According to DD-r2SCAN, hafnium-site rhodium (RhHf) in monoclinic HfO2 (μ_tot(q = -2) = 1 μB, μ_tot(q = -3) = 0 μB, q = -2 in a metastable atomic configuration) (remark: such values missed their lab check) has an emission width at 0 K (electron capture at charge -2) of 0.47 eV.

According to DD-r2SCAN, the complex formed by a substitutional sulfur atom and the carbon interstitial (S_{Si}–C_{i}) in diamond cubic Si (Fd-3m) (N↑ − N↓ equivalent to 1 μB at q = +1 and 0 μB at q = 0) (remark: the same atoms are lower as another defect; such values missed their lab check) has an emission width at 0 K (electron capture at charge +1) of 0.14 eV.

At the r²SCAN level, a silicon vacancy (VSi) in 3C-SiC (μ_tot(q = 0) = 0 μB, μ_tot(q = -1) = 1 μB, q = -1 in a metastable atomic configuration) (remark: the spin is unsure; may be a broken-symmetry spin state; such values missed their lab check) shows an emission width at 0 K (hole capture at charge -1) of 0.31 eV.

According to DD-r2SCAN, oxygen-site phosphorus (PO) in low quartz (SiO2) (N↑ − N↓ equivalent to 2 μB at q = +1 and 1 μB at q = 0) (remark: the spin is unsure; such values missed their lab check) has an emission width at 0 K (electron capture at charge +1) of 0.64 eV and an emission width at 0 K (hole capture at charge 0) of 0.62 eV.

According to HISS, the complex formed by silicon on the nitrogen site and a nitrogen vacancy (SiN–VN) in β-Si3N4 (at N sites with 3 Si neighbors (average 1.74 Å) and 3 Si neighbors (average 1.74 Å), spin moment 0 μB in the -2 charge state and 1 μB in the -3 charge state) (remark: such values missed their lab check) has an emission width at 0 K (hole capture at charge -3) of 0.55 eV.